## LaAgPb in P6₃mc, (112̄0) surface, thickness t = 7.3 Å
SOGGA results
work function φ: 3.75 eV

## Y₂AuZn in Fm3̄m
DFT (LDA) results
near-Fermi-level density of states (DOS, window half-width ≈ 0.2 eV): 0.760 states/eV per atom

## OsTe₂ in Pnnm, (010) surface, thickness t = 6.4 Å
r2SCAN+rVV10 results
remark: doubtful: it includes the strain energy of another functional's geometry
specific surface energy: 1.31 J/m2

## scheelite LuVO₄, (101) surface, thickness t = 9.0 Å
DFT-HSE06 results
calculated Eg: 4.72 eV
observed: bulk LuVO4 (I41/amd): band gap 3.8 eV (single crystal)

## Cs₂GeF₂Cl₄ in I4/mmm, Ge-site Al, 1 in every 4 substituted
TASK results
remark: doubtful
net spin magnetisation per cell: 0.272 μ_B
largest atomic spin magnetic moment: 0.067 μ_B

## La₂PdAgGe₂ in P6̄m2, Ag-site Au, 25% Au doping
PBEsol+SOC results
remark: doubtful
near-Fermi-level density of states (DOS, window half-width ≈ 0.4 eV): 0.669 states/eV per atom

## MgLaAg in P31m, Ag-site Cd (next to 3 La and 6 Mg), 1 in every 9 substituted
DFT-r2SCAN results
substitution energy E_sub: 0.00 eV

## Zr3TaC2N2 in R-3m, (11-20) surface, 8.0 Å film
DFT-PBEsol results
specific surface energy: 3.25 J/m2